Simulation summary

Calculations on VReS3Te [P3m1] with vdW-DF-C09 (remark: doubtful: it includes the strain energy of another functional's geometry) yield a formation energy per atom of -0.7 eV/atom.